First-principles data

## a-InGaZnO (In:Ga:Zn = 1:2:1), O atom (neighbours Zn at 1.94 Å (which has 4 O), Ga at 1.98 Å (5 O), Zn at 2.08 Å (4 O), Ga at 2.15 Å (5 O); 2.52 Å from the defect) at an O vacancy (charge +2; the missing O was bonded to 1 In and 2 Zn; nearest metals Zn at 2.0 Å, In at 2.0 Å, Zn at 2.1 Å, Ga at 3.5 Å and In at 3.7 Å), 1 eV broadening applied, energy calibrant: measured ZnO peak
LAK with a full core hole on r2SCAN geometries results
remark: such values missed their lab check; a learned potential made the glass; includes a lasting rearrangement of the glass
photon energy at which the O K-edge absorption cross section first reaches 0.25 Mb: 532.02 eV
center of gravity of the O K-edge absorption from 528 to 548 eV: 538.30 eV
O K-edge XANES peak energy (peak 1 of 2): 534.1 eV
energy of the 2nd of 2 peaks in the O K-edge XANES: 538.0 eV

## diamond(100)-(2×1), with one H on each dimer atom, after replacing 7.9 H per nm² by F, removal of one surface atom as CF(g), A = 1.01 nm² per surface cell
RPBE//r2SCAN+rVV10 results
remark: not checked against measurements; an upper bound
energy of removal at the most favourable site found, using surface ligands where any are needed: 8.25 eV

## amorphous indium zinc oxide with an atomic In:Zn ratio of 5:1, In atom (bonded to 5 O at 2.07 to 2.20 Å), pristine, quenched model 3
r2SCAN results
remark: such values missed their lab check, which had only other elements; a learned potential made the glass; the sign means little, as η is near 1
quadrupole coupling constant C_Q of ¹¹⁵In: -130 MHz
EFG asymmetry parameter η: 0.90

## gaseous Ni(MeCp)H, name: hydrido(methylcyclopentadienyl)nickel
G0W0@ωB97X-D3(BJ)//ωB97X-D3(BJ) results
remark: not checked against measurements
binding energy of occupied level 7 counted down from the HOMO, degenerate levels counted once: 10.0 eV
binding energy of occupied level 8 counted down from the HOMO, degenerate levels counted once: 10.8 eV
binding energy of occupied level 9 counted down from the HOMO, degenerate levels counted once: 11.1 eV
binding energy of occupied level 10 counted down from the HOMO, degenerate levels counted once: 11.7 eV
binding energy of occupied level 11 counted down from the HOMO, degenerate levels counted once: 12.6 eV
binding energy of occupied level 12 counted down from the HOMO, degenerate levels counted once: 12.6 eV

## (0001) face of hexagonal-phase La$_{2}$O$_{3}$ after hydroxylation, with OH at an areal density of 10.0 nm⁻², C atom (in C2H5Zn; bonded to 3 H and C) of the adsorbed product of the step O-H* + ZnEt2 → O-ZnEt* + C2H6, coverage 0.83 × 10¹⁴ cm⁻²
HSE06 ΔSCF on r2SCAN+rVV10 geometries results
remark: not checked against measurements; one of several forms of this termination; the surface is metastable, as it has a lower form; the product may have lower forms; a little less sure, as it converged slowly
C 1s core-level shift (CLS) relative to C bonded to 3 H and C in gas-phase ZnEt2: -1.63 eV

## near-interface O_i at the GaN(0001)/HfO$_{2}$ interface, 4.4 Å into the amorphous HfO2 from interface 2, the N face, (000-1), of GaN against HfO2, bonded to 3 Hf + 1 O at charge 0, bonded to 4 Hf at charge -2, Fermi level at the VBM of GaN, against O2 molecules
HSE06 results
remark: one site in one model; includes a wider rearrangement of the stack; not converged with the cell's size; not checked against measurements
formation energy, charge state 0: 0.47 eV

## gas-phase formation of WO(CH$_{3}$)Cl$_{3}$ and In(CH$_{3}$)$_{2}$Cl from WOCl$_{4}$ and In(CH$_{3}$)$_{3}$ via ligand exchange
PBE0-D3(BJ)//ωB97X-D3(BJ) results
remark: not checked against measurements
heat of reaction ΔH at 298 K: -60.4 kJ/mol

## O-site vacancy in 5:1 In:Ta amorphous oxide (cation atomic ratio), site-averaged value
r2SCAN + transition-state theory results
remark: a learned potential made the glass; not checked against measurements; leaves out hops that are too fast for the theory, which lowers the mean
log10 rate constant (s⁻¹) at 100 °C for the lowest-barrier vacancy migration step, q = +2: 4.2
log10 rate constant (s⁻¹) at 250 °C for the lowest-barrier vacancy migration step, q = +2: 6.7
log10 rate constant (s⁻¹) at 400 °C for the lowest-barrier vacancy migration step, q = +2: 7.6

## iPrOH adsorbed on Si(111), with one Cl on each top Si atom, intact molecule, surface coverage 0.87 nm^-2
r2SCAN+rVV10 results
total Bader charge summed over the adsorbate atoms, net of nuclear charge: 0.00 e
vacuum level shift upon adsorption: 0.18 eV

## GaN (gallium nitride), Be$_\text{Ga}$–P$_\text{N}$, charge 0, spin 1/2, about Cs symmetry, nucleus: P with 3 Ga at 2.24 to 2.25 Å and 1 Be at 2.25 Å, part of the defect and with the most spin
PBEsol on HSE06 geometries results
Voronoi spin population of the atom: 0.377 electrons

## amorphous SiO$_{2}$ with a surface OH density of 4.1 nm⁻², reaction (O)2Si(SiCl3)Cl* + H2O → (O)2Si(SiCl3)(OH)* + HCl (co-reactant's ligand exchange; following O-H* + Si2Cl6 → O-Si(SiCl3)Cl2* + HCl and then O-H* + O-Si(SiCl3)Cl2* → (O)2Si(SiCl3)Cl* + HCl; the grafted Si is bonded to two O of the surface; SiCl3 = trichlorosilyl), lateral cell size 1.45 nm²
HSE06-D3(BJ)//r2SCAN+rVV10 with a CCSD(T) cluster correction results
remark: not checked against measurements; one patch of a glass that a learned potential made
adsorption energy E$_{ads}$ of the reactant (negative = exothermic): -0.50 eV
net energy change from isolated reactants to isolated products: -0.10 eV
relative energy of the adsorbed product state before desorption (separated reactants = 0): -0.47 eV
energy of desorption of the volatile reaction product: 0.37 eV

## a-InGaZnO (In:Ga:Zn = 10:1:1), O atom (bonded to 4 In; 2.69 Å from the defect) at an O vacancy holding one H (charge -1; as H on metal; the missing O was bonded to 4 In; nearest metals In at 2.0 Å, In at 2.4 Å, Zn at 2.6 Å, In at 2.8 Å and In at 2.8 Å)
LAK on r2SCAN geometries results
remark: such values missed their lab check; a learned potential made the glass; it may ionize in a larger cell; metals trap two of the electrons, and in HSE06 such forms are almost never as stable as charge +1; includes a lasting rearrangement of the glass; the sign means little, as η is near 1
¹⁷O quadrupolar coupling constant C_Q: -1.75 MHz